{"formula": "Si0.5Ge0.5(100)-(2×1), with one H on each dimer atom, after replacing 0.8 H per nm² by F", "case": "1.23 nm² cell", "xc": "r2SCAN+rVV10", "remark": "one random arrangement of the alloy; this method missed its lab check on level shifts", "shift of the vacuum level from the unmodified surface (against the potential deep in the slab) [eV]": 0.17}
{"formula": "hydroxyl-terminated monoclinic-phase HfO2(-111) carrying 2.3 singly coordinated and 2.3 bridging OH groups per nm², after 4.6 OH groups per nm² were each replaced by one Br", "case": "surface area of 1.31 nm² per cell", "xc": "RPBE//r2SCAN+rVV10", "shift of the vacuum level from the unmodified surface (against the potential deep in the slab) [eV]": 1.11}
{"formula": "otherwise clean (10-10) surface of β-Si3N4 at an adsorbed HCl coverage of 6.8 nm⁻²", "case": "surface area of 1.32 nm² per cell", "xc": "RPBE//r2SCAN+rVV10", "remark": "a rebuilt layer, which a real surface needn't reach", "shift of the vacuum level from the unmodified surface (against the potential deep in the slab) [eV]": -0.35}
{"formula": "Si(111), with one H on each top Si atom, after adsorbing 0.9 HCl per nm²", "case": "1.15 nm² cell", "xc": "RPBE//r2SCAN+rVV10", "remark": "a rebuilt layer, which a real surface needn't reach; r2SCAN+rVV10 missed its lab check on level shifts", "shift of the vacuum level from the unmodified surface (against the potential deep in the slab) [eV]": 0.31}
{"formula": "hydroxylated wurtzite ZnO(0001), with 5.6 bridging OH per nm², after adsorbing 1.8 HF per nm²", "case": "1.08 nm² cell", "xc": "rev-vdW-DF2//r2SCAN+rVV10", "remark": "a rebuilt layer, which a real surface needn't reach; the polar slab has an unscreened field", "shift of the vacuum level from the unmodified surface (against the potential deep in the slab) [eV]": 1.13}
{"formula": "AlN(10-10), with one OH on each top Al and one H on each top N, after adsorbing 4.3 HCl per nm²", "case": "surface area of 0.93 nm² per cell", "xc": "r2SCAN+rVV10", "remark": "a rebuilt layer, which a real surface needn't reach; the starting surface has a lower form", "shift of the vacuum level from the unmodified surface (against the potential deep in the slab) [eV]": 1.70}
{"formula": "Cl-substituted a-InGaZnO4 (initially bare, 6.0 O nm⁻² replaced, 2 Cl for each)", "case": "surface area of 1.16 nm² per cell", "xc": "HSE06//r2SCAN+rVV10", "remark": "a rebuilt layer, which a real surface needn't reach; one patch of a glass that a learned potential made", "shift of the vacuum level from the unmodified surface (against the potential deep in the slab) [eV]": 1.05}
{"formula": "α-quartz SiO2(0001) with a geminal silanol density of 9.7 nm⁻², after 3.5 nm⁻² of surface OH was swapped for F", "case": "surface area of 1.44 nm² per cell", "xc": "rev-vdW-DF2//r2SCAN+rVV10", "shift of the vacuum level from the unmodified surface (against the potential deep in the slab) [eV]": 0.18}